## Pt2Ni5 in C2/m, (100) surface, 7.9 Å film
r²SCAN results
surface formation energy: 2.42 J/m2

## Ag2 Ti1 (10-11) surface in No. 191, thickness t = 8.9 Å
PET-OMAD-S (machine-learned potential) results
surface formation energy: 1.47 J/m2

## Al1 Cu4 Y5 (110) surface in No. 123, thickness t = 7.3 Å
r²SCAN results
surface formation energy: 1.21 J/m2

## Ir1 La6 Sn2 (10-10) surface in No. 189, thickness t = 22.0 Å
HSE results
remark: doubtful: it includes the strain energy of another functional's geometry
surface formation energy: 0.73 J/m2

## Co1 Ir2 Ru1 (100) surface in No. 139, thickness t = 5.6 Å
HSE results
remark: doubtful: it includes the strain energy of another functional's geometry
surface formation energy: 2.80 J/m2

## YbZnSn in P63mc, (11-20) surface, 9.2 Å film
r2SCAN+rVV10 results
surface formation energy: 1.25 J/m2

## O3-type NaTiS₂ (11-20) surface, thickness t = 13.9 Å
SevenNet-l3i5 (machine-learned potential) results
surface formation energy: 0.48 J/m2

## CdO in Fm-3m, (001) surface, 16.5 Å film
GGA-PBEsol results
surface formation energy: 0.68 J/m2
experiment: CdO (Fm-3m): mean surface energy = 0.5 J/m² (rough surface enthalpy from heat of dissolution of powder, heat of solution calorimetry)

## Br1 H1 O1 Sr1 (010) surface in No. 12, thickness t = 10.6 Å
MS1 results
remark: doubtful: it includes the strain energy of another functional's geometry
surface formation energy: 0.40 J/m2

## Al1 In1 N3 Sc1 (010) surface in No. 15, thickness t = 14.0 Å
DFT-LDA results
remark: doubtful: it includes the strain energy of another functional's geometry
surface formation energy: 2.47 J/m2

## CaLa2Pt2PdSn3 in Amm2, (010) surface, 13.1 Å film
GGA-PBEsol results
surface formation energy: 1.21 J/m2

## Co1 Ni1 Ti1 Zn1 (110) surface in No. 216, thickness t = 4.1 Å
r²SCAN results
surface formation energy: 2.03 J/m2